Simulation summary

Crystal  Space group  System  experimental value  Theory  Remark  Result
ZrTiWSi₆  P2  -  -  r²SCAN  -  average volume per atom 14.6 Å3/atom
Rb₂MnTe₂  Ibam  -2.25% biaxial strain in the (001) plane  -  PET-OMat-S (machine-learned potential)  -  E_strain 4.467 meV per atom; avg. in-plane stress (+ = tension) -0.825 GPa
AlGaB2N4  Amm2  -  -  GGA-PBEsol  -  static relative permittivity 10.4
ZnCr2O2Se2  Cm  spins alternating (010) planes  -  PBE0  doubtful: the step to a band edge, which was taken from another method's bands, may not hold here  calculated bandgap 2.11 eV
ordered BaZr₀.₅Ti₀.₅O₃  Pmm2  +3% biaxial strain in the (001) plane, other dimensions held  -  PET-MAD-S 1.6 (machine-learned potential)  -  E_strain 27.16 meV per atom; avg. in-plane stress (+ = tension) 9.615 GPa
ordered MoSe₀.₅S₁.₅  -  two-dimensional crystal, -1.2% uniaxial strain along a shortest lattice vector  -  GGA-PBEsol  -  calculated bandgap 1.75 eV
CaRu₂P₂  I4/mmm  on the lattice of CaFe2P2  -  PBE+D2  -  electronic density of states near the Fermi level (within about 0.2 eV) 0.426 states/eV per atom
BaPbTi₂O₆  Amm2  -  -  SevenNet-l3i5 (machine-learned potential)  doubtful: it relaxed to a cell whose proportions differ from the given one's by over 8%  E_form -2.70 eV per atom
AuGaSTe  Pm  -  -  PET-OMat-S (machine-learned potential)  -  E_form -0.14 eV per atom
Cd₂PbSSe₂  I-4m2  -  -  PBE0  -  calculated bandgap 2.36 eV
chalcopyrite CuGaS₂  -  +2.4% biaxial strain in the (100) plane  unstrained CuGaS2 (chalcopyrite, I-42d): band gap = 2.5 eV (298 K, direct)  GGA-PBEsol  -  calculated min. direct gap 0.619 eV
FeHf2NbO8  Cmm2  -  -  LDA  doubtful  hole effective mass (harmonic mean over directions) 1.935 mₑ
CoPtNi₂Si₄  Pm  -  -  WC  -  electronic density of states near the Fermi level (within about 0.2 eV) 0.295 states/eV per atom
MgZnGa  I-4m2  on the lattice of MgCdGa  -  GGA-PBEsol  -  ⟨d_NN⟩ 2.814 Å; Zn-site bond length averaged over the 6 nearest neighbours 2.881 Å
Ta₅NbN₆  Pmm2  -  -  WC  -  calculated bandgap 0.00 eV
Pb₃ZrTi₂O₉  Pmm2  -4.5% biaxial strain in the (010) plane  -  GGA-PBEsol  -  a-axis lattice constant 3.785 Å; b 12.18 Å; c lattice constant 4.079 Å; density 8.411 g/cm^3; ⟨d_NN⟩ 2.019 Å; d_min(Zr–first shell) 1.926 Å
ZnNiCo₄S₈  F-43m  -  -  PET-OMat-S (machine-learned potential)  -  average volume per atom 15.3 Å3/atom
W4MoN5  P-6m2  -  -  PET-MAD-S 1.6 (machine-learned potential)  -  C44 83.78 GPa
Na₂SrSnO₄  P-6m2  -0.8% uniaxial strain along [0001]  -  GGA-PBE  -  average volume per atom 16.5 Å3/atom
B₂NP  P3m1  +3% uniaxial strain along [0001]  -  GFN1-xTB (tight binding)  -  lowest optical-branch frequency at the BZ center (negative for an imaginary mode) 274.6 cm⁻¹
IrCo₂NiAl₄  Pmmm  -0.75% biaxial strain in the (001) plane  -  GGA-PBEsol  -  magnetic moment per atom 0.05 Bohr magnetons per atom
Sr₂HfSnO₆  Fm-3m  -  -  PBE0@PBE  -  calculated bandgap 6.20 eV
Pb₂HfSnO₆  I4mm  -  -  SevenNet-0 (machine-learned potential)  without LO-TO splitting  top zone-centre optical mode 759 cm⁻¹
Sr2HfTiO6  P4/mbm  -  -  r²SCAN  doubtful: it includes the strain energy of another functional's geometry  total energy with respect to the I4/m-ordered phase -0.263 meV per atom
Al3InP4  P-43m  +1% biaxial strain in the (001) plane  -  PBE+D3  without LO-TO splitting  top zone-centre optical mode 421 cm⁻¹
Ta₂WMo₂  C2/m  +1.5% biaxial strain in the (001) plane  -  EAM (force field)  -  average volume per atom 16.8 Å3/atom
Cs₂MnNiI₆  P-3m1  -  -  B3LYP  -  largest single-site spin moment (m_max) 4.452 Bohr magnetons
ordered Ga₀.₅In₀.₅As  P4/mmm  -  -  GGA-PBEsol  -  E_form 0.11 eV per atom
CuAlS2  P63/mmc  on the lattice of CuGaS2  unstrained CuAlS2 (chalcopyrite, I-42d): band gap = 3.5 eV (298 K)  LDA  -  calculated bandgap 1.30 eV
PbLi₂Sn  Fm-3m  -  -  LDA  -  E_form -0.35 eV per atom
ZrSi₂  I4/mmm  -  ZrSi2 (Cmcm): formation enthalpy = -162 kJ/mol, or -0.559 eV/atom  r2SCAN+rVV10  doubtful: it includes the strain energy of another functional's geometry  E_form -0.37 eV per atom
KLiO  F-43m  -  -  WC  -  E_form -1.21 eV per atom